Simulation summary

We ran ωB97M-V/SMD//B3LYP-D4 on the second intermediate in In–P bond cleavage of InCl₂(H₂O)-PH₂ (InP cluster model) by HCl in water (3 further explicit waters, etchant at 1 mol/L, its parts already together, a path on which the metal first binds the new group; at this point: with the bond whole and a new group other than water on the metal) and found that its Wiberg index of the scissile In–P bond to the leaving group is 0.45, its central In atomic charge (IAO) is 1.11 e and its IAO-derived partial atomic charge on the P being displaced is 0.20 e.
We ran ωB97M-V/SMD//B3LYP-D4 on the first intermediate in the aqueous oxidation of the In-P bond of In(OH)2(H2O)-PH2 (a cluster model of InP) by HO2⁻ (3 further explicit waters, etchant at 1 mol/L, multistep oxidation; at this point: with the bond whole and no new group other than water on the metal after the oxidant has split) and found that its Wiberg index of the scissile In–P bond to the leaving group is 0.68, its central In atomic charge (IAO) is 1.38 e and its IAO-derived partial atomic charge on the P being displaced is 0.85 e.
We ran ωB97M-V/SMD//B3LYP-D4 on the second transition state in the aqueous oxidation of the In-P bond of In(OH)2(H2O)-PH2 (a cluster model of InP) by H2O2 (3 further explicit waters, etchant at 1 mol/L, multistep oxidation; at this point: 2 H transfers) and found that its Wiberg index of the scissile In–P bond to the leaving group is 0.67, its central In atomic charge (IAO) is 1.43 e and its IAO-derived partial atomic charge on the P being displaced is 0.82 e.